We ran HSE06 on tetragonal copper zirconium antimonide (CuZr2Sb3) (P-4m2, tetragonal) (remark: without LO-TO splitting) and found that its highest-frequency Γ mode without LO–TO splitting is 210 cm^-1.

We ran PET-OMat-S (machine-learned potential) on cubic Ru7Pd intermetallic (Im-3m, cubic) and found that its frequency of the lowest Γ-point optical mode (negative values denote imaginary frequencies) is -240.4 cm^-1.

We ran SCAN on Pb2Hg3Te5 (I-4m2) (remark: doubtful: it includes the strain energy of another functional's geometry) and found that its enthalpy of formation is -0.1 eV/atom.

We ran HSE06 on orthorhombic Mo2Ru3Al intermetallic (Cmmm, orthorhombic) and found that its N(E) within ~0.2 eV of EF is 0.550 states/eV per atom.

When tetragonal Mg2GeSiAs4 (I-4, tetragonal) is calculated with LAK, the enthalpy of formation is -0.4 eV/atom.

We ran PBEsol on monoclinic Cu2Al2SeSTe2 (C2, monoclinic) (under uniaxial strain of +1.5% in the [010] direction) and found that its frequency of the lowest Γ-point optical mode (negative values denote imaginary frequencies) is 56.23 cm^-1.

When Cs5AuCl4 (I4/mmm) (on the lattice of Cs5AuBr4) is calculated with r²SCAN, the theoretical min. direct gap is 3.110 eV.

When rhombohedral lutetium rhodium hydride (LuRhH6) (R-3m, rhombohedral) is calculated with PET-OMAD-S (machine-learned potential), the mean atomic volume is 8 A^3/atom.

We ran r2SCANh on monoclinic scandium aluminum oxide (ScAlO3) (P21/m, monoclinic) and found that its theoretical min. direct gap is 6.660 eV.

When PCl2Br (P1) (on the lattice of AsCl2Br) is calculated with rVV10, the frequency of the lowest Γ-point optical mode (negative values denote imaginary frequencies) is 51.97 cm^-1.

We ran r²SCAN on monoclinic HgIn2TeSe3 (Cm, monoclinic) and found that its mean atomic volume is 31 A^3/atom.

When monoclinic Hg3In3As2PSe3 (Cm, monoclinic) (+4.5% biaxial strain in (010), no Poisson relaxation) is calculated with PBEsol, the E(ε) − E(0) is 40.88 meV per atom and the mean biaxial stress (tension positive) is 4.709 GPa.

When orthorhombic Al2Ga2P2AsSb (Pmm2, orthorhombic) is calculated with PBEsol, the theoretical VBM–CBM gap is 0.5 eV.

We ran HSE06 on tetragonal rubidium sodium magnesium arsenide (RbNaMg2As2) (P4mm, tetragonal) and found that its theoretical VBM–CBM gap is 1.5 eV.

When hexagonal niobium molybdenum selenide (NbMo3Se8) (P-6m2, hexagonal) is calculated with GFN1-xTB (tight binding) (remark: doubtful: it relaxed to a cell whose proportions differ from the given one's by over 8%; without LO-TO splitting), the highest-frequency Γ mode without LO–TO splitting is 295 cm^-1.

We ran WC on tetragonal TiZn intermetallic (P4/nmm, tetragonal) (in the unit cell of TiAg) and found that its N(E) within ~0.2 eV of EF is 0.914 states/eV per atom.

When tetragonal Pt2Ni2GeSi (P4mm, tetragonal) is calculated with r²SCAN, the phonon-limited basal-plane resistivity at 300 K is 9.792 uOhm cm, the phonon-limited resistivity along the c axis at 300 K is 12.59 uOhm cm, the electron-phonon coupling parameter is 0.115 and the electronic mean free path at T = 300 K is 28.20 nm.

When rhombohedral SrSiF (R-3m, rhombohedral) is calculated with SOGGA11 (remark: doubtful: it relaxed to a cell whose proportions differ from the given one's by over 8%), the incompressibility is 30 GPa.

When trigonal SrGaPO (P3m1, trigonal) is calculated with PBEsol, the frequency of the lowest Γ-point optical mode (negative values denote imaginary frequencies) is 102.6 cm^-1, the mean electronic dielectric constant ε∞ is 7.214, the static refractive index n(0) averaged over directions is 2.686 and the signed birefringence (nε − nω) is -0.636.

We ran HISS on tetragonal YRh2Sn intermetallic (I4/mmm, tetragonal) (applied [110]–[001] shear of +4.5%) and found that its theoretical VBM–CBM gap is 0.0 eV.

When TaNbSb2O10 (Amm2) is calculated with r2SCAN+D3(BJ) (remark: without LO-TO splitting), the highest-frequency Γ mode without LO–TO splitting is 988 cm^-1.

We ran GW (G0W0@HSE06) on rhombohedral yttrium indium gallium nitride (Y2In2GaN5) (R-3m, rhombohedral) (-1.5% (10-10) biaxial strain) and found that its theoretical VBM–CBM gap is 2.4 eV.

When cubic Mg2SiS4 (Fd-3m, cubic) is calculated with r²SCAN, the mean electronic dielectric constant ε∞ is 5.287, the static refractive index n(0) averaged over directions is 2.299 and the signed birefringence (nε − nω) is 0.000.

When trigonal SiGe (P3m1, trigonal) (under an applied pressure of 1.5 GPa) is calculated with GFN1-xTB (tight binding), the frequency of the lowest Γ-point optical mode (negative values denote imaginary frequencies) is 47.85 cm^-1.